{"compound": "WMoS2Se2", "space_group": "Pm", "system": "-4.5% biaxial strain in the (001) plane", "method": "LDA", "hole effective mass (harmonic mean over directions) [m₀]": 1.140}
{"compound": "AlB7N8", "space_group": "Cm", "method": "PBE+D3(BJ)", "theoretical E_gap [eV]": 1.80}
{"compound": "mercury dibromide", "space_group": "P4₂/nmc", "system": "-1% (001) biaxial strain", "method": "HSE06@PBE", "theoretical direct gap Eg,dir [eV]": 2.417, "expt.": "unstrained HgBr2 (Cmc21): band gap = 3.5 eV (end member of Hg(BrxI1-x)2)"}
{"compound": "Li₃NaH₄", "space_group": "Pmmm", "method": "SevenNet-0+D3(BJ) (machine-learned potential)", "wavenumber of the lowest-lying optical phonon at the Brillouin zone centre (negative if imaginary) [cm⁻¹]": 169.3}